{"formula": "ZnAgCu", "sg": "I4mm, No. 107", "xc": "HISS+SOC", "density of states within about 0.2 eV of the Fermi level [states/eV per atom]": 0.236, "mean Fermi velocity [10⁵ m/s]": 13.02}
{"formula": "Mg₆SiSn", "sg": "Amm2, No. 38", "xc": "HSE06", "remark": "doubtful: the k-mesh, or the interpolation on it, may be too coarse", "density of states within about 0.2 eV of the Fermi level [states/eV per atom]": 0.268}
{"formula": "ZrNbV₄", "sg": "F4̄3m, No. 216", "case": "[111] axis strained by +1%, remaining dimensions unchanged", "xc": "r²SCAN", "density of states within about 0.2 eV of the Fermi level [states/eV per atom]": 1.847, "energy relative to the unstrained cell [meV/atom]": 0.884, "uniaxial stress, positive in tension [GPa]": 1.550}
{"formula": "NbCu₂Pt", "sg": "P4/mmm, No. 123", "xc": "PBEsol", "density of states within about 0.2 eV of the Fermi level [states/eV per atom]": 1.228, "mean Fermi velocity [10⁵ m/s]": 2.983, "shear modulus (Hill average) [GPa]": 24.35, "Young's modulus (Hill average) [GPa]": 70.10, "elastic constant C11 [GPa]": 249.6, "elastic constant C12 [GPa]": 226.7}
{"formula": "W2VB4", "sg": "Immm", "xc": "PBEsol", "density of states within about 0.2 eV of the Fermi level [states/eV per atom]": 0.385, "shear modulus (Hill average) [GPa]": 215.4, "Young's modulus (Hill average) [GPa]": 532.6, "Poisson's ratio (Hill average)": 0.236, "longitudinal speed of sound in a polycrystal [km/s]": 7.236, "transverse speed of sound in a polycrystal [km/s]": 4.252}
{"formula": "hexagonal molybdenum monophosphide", "case": "-2% biaxial strain parallel to (112̄0)", "xc": "r²SCAN", "density of states within about 0.2 eV of the Fermi level [states/eV per atom]": 0.386, "mean Fermi velocity [10⁵ m/s]": 6.233, "Drude plasma energy (mean over directions) [eV]": 5.559, "resistivity times mean free path, ρλ (mean over directions) [10⁻¹⁶ Ω m²]": 11.08, "energy relative to the unstrained cell [meV/atom]": 17.68, "mean in-plane stress, positive in tension [GPa]": -9.997}
{"formula": "V2Mn", "sg": "I4/mmm", "case": "-1.5% biaxial strain in the (110) plane, other dimensions held", "xc": "LDA", "density of states within about 0.2 eV of the Fermi level [states/eV per atom]": 0.455, "mean Fermi velocity [10⁵ m/s]": 5.731, "energy relative to the unstrained cell [meV/atom]": 9.623, "mean in-plane stress, positive in tension [GPa]": -9.197}
{"formula": "Sc₄Zr₂Cr₂ON", "sg": "I4/mmm, No. 139", "xc": "PBEsol", "density of states within about 0.2 eV of the Fermi level [states/eV per atom]": 0.907, "spin polarisation near the Fermi level [%]": 1.12, "largest spin moment on one atom [μB]": 3.228}
{"formula": "Zr₂CoSi₂", "sg": "C2/m, No. 12", "xc": "r²SCAN+rVV10", "density of states within about 0.2 eV of the Fermi level [states/eV per atom]": 0.666}
{"formula": "NbRuCuAl", "sg": "F4̄3m, No. 216", "xc": "LDA", "density of states within about 0.2 eV of the Fermi level [states/eV per atom]": 0.920, "mean Fermi velocity [10⁵ m/s]": 2.607}
{"formula": "Mg₃Cu₂Zn", "sg": "Cmmm, No. 65", "case": "constrained to the Mg₃Au₂Zn lattice", "xc": "r²SCAN+SOC", "density of states within about 0.2 eV of the Fermi level [states/eV per atom]": 0.292}
{"formula": "chromium tetraboride", "sg": "Immm, No. 71", "case": "(001)-plane biaxial strain: +1.6%, cell clamped out of plane", "xc": "vdW-DF3-opt1", "density of states within about 0.2 eV of the Fermi level [states/eV per atom]": 0.133, "energy relative to the unstrained cell [meV/atom]": 7.429, "mean in-plane stress, positive in tension [GPa]": 9.767}
{"formula": "Zr4PtGa", "sg": "I422", "xc": "vdW-DF-C09", "density of states within about 0.2 eV of the Fermi level [states/eV per atom]": 1.000}
{"formula": "Au₂Ag₅", "sg": "C2/m, No. 12", "xc": "HSEsol+SOC", "density of states within about 0.2 eV of the Fermi level [states/eV per atom]": 0.213}
{"formula": "Si4C3Ge", "sg": "P-43m", "case": "at 1.5 GPa", "xc": "LAK", "density of states within about 0.2 eV of the Fermi level [states/eV per atom]": 0.100}
{"formula": "AgAl₅", "sg": "P2/m, No. 10", "xc": "MS2", "density of states within about 0.2 eV of the Fermi level [states/eV per atom]": 0.352}
{"formula": "W₂TiSe₄Te₂", "sg": "P3m1, No. 156", "case": "constrained to the W₂CrSe₄Te₂ lattice", "xc": "r²SCAN", "density of states within about 0.2 eV of the Fermi level [states/eV per atom]": 0.415}
{"formula": "LaTi₂Zn", "sg": "P4mm, No. 99", "xc": "HSE06", "density of states within about 0.2 eV of the Fermi level [states/eV per atom]": 0.771, "mean Fermi velocity [10⁵ m/s]": 3.983, "shear modulus (Hill average) [GPa]": 42.94, "Young's modulus (Hill average) [GPa]": 108.5, "elastic constant C11 [GPa]": 125.8, "elastic constant C12 [GPa]": 28.29}
{"formula": "HfSeTe", "sg": "P3m1, No. 156", "xc": "LDA", "density of states within about 0.2 eV of the Fermi level [states/eV per atom]": 0.266}
{"formula": "Cr₂InB₂", "sg": "Cmmm, No. 65", "case": "uniaxial strain ∥ [010]: +1.5%", "xc": "AM05", "density of states within about 0.2 eV of the Fermi level [states/eV per atom]": 0.719}
{"formula": "PtPdPb", "sg": "C2/m, No. 12", "xc": "r²SCAN+SOC", "density of states within about 0.2 eV of the Fermi level [states/eV per atom]": 0.363}
{"formula": "Ba2AuCu", "sg": "Amm2", "case": "on the lattice of Ca2AuCu", "xc": "HSEsol+SOC", "density of states within about 0.2 eV of the Fermi level [states/eV per atom]": 0.656, "mean Fermi velocity [10⁵ m/s]": 4.284}
{"formula": "CuAl₄Si", "sg": "R3̄m, No. 166", "case": "constrained to the PtAl₄Si lattice", "xc": "SCAN", "density of states within about 0.2 eV of the Fermi level [states/eV per atom]": 0.305}
{"formula": "L12 ZrPt₃", "case": "(001)-plane biaxial strain: +1.5%, cell clamped out of plane", "xc": "HSE06", "density of states within about 0.2 eV of the Fermi level [states/eV per atom]": 0.103, "energy relative to the unstrained cell [meV/atom]": 11.84, "mean in-plane stress, positive in tension [GPa]": 7.546}
{"formula": "SrNiZnAl2", "sg": "I4mm", "xc": "PBEsol", "density of states within about 0.2 eV of the Fermi level [states/eV per atom]": 0.617, "shear modulus (Hill average) [GPa]": 32.93, "Young's modulus (Hill average) [GPa]": 85.45, "elastic constant C11 [GPa]": 101.5, "elastic constant C12 [GPa]": 48.62, "elastic constant C13 [GPa]": 57.75}
{"formula": "YbIn₂Sb₂", "sg": "P3̄m1, No. 164", "case": "constrained to the YbCd₂Sb₂ lattice", "xc": "r²SCAN", "density of states within about 0.2 eV of the Fermi level [states/eV per atom]": 0.608}
{"formula": "Fr₂RhF₅", "sg": "P4/mmm, No. 123", "case": "-2% biaxial strain parallel to (001)", "xc": "PBEsol", "density of states within about 0.2 eV of the Fermi level [states/eV per atom]": 0.800, "spin polarisation near the Fermi level [%]": -24.43, "largest spin moment on one atom [μB]": 0.140, "energy relative to the unstrained cell [meV/atom]": 2.194, "mean in-plane stress, positive in tension [GPa]": -0.792}
{"formula": "Li2IrSb", "sg": "F-43m", "xc": "r²SCAN-L", "density of states within about 0.2 eV of the Fermi level [states/eV per atom]": 0.468, "mean Fermi velocity [10⁵ m/s]": 6.698}
{"formula": "Al2PtPd", "sg": "P4/mmm", "case": "on the lattice of Mg2PtPd", "xc": "HSEsol", "density of states within about 0.2 eV of the Fermi level [states/eV per atom]": 0.304, "mean Fermi velocity [10⁵ m/s]": 10.12}
{"formula": "Zr₂Al", "sg": "I4/mcm, No. 140", "case": "uniaxial strain ∥ [100]: +4.5%", "xc": "M11-L", "density of states within about 0.2 eV of the Fermi level [states/eV per atom]": 1.086}
{"formula": "CsCd₄Bi₃", "sg": "P4/mmm, No. 123", "xc": "r²SCAN+SOC", "density of states within about 0.2 eV of the Fermi level [states/eV per atom]": 0.119}
{"formula": "CaAl₂Ge₂", "sg": "P3̄m1, No. 164", "case": "constrained to the YAl₂Ge₂ lattice", "xc": "PBEsol", "density of states within about 0.2 eV of the Fermi level [states/eV per atom]": 0.183}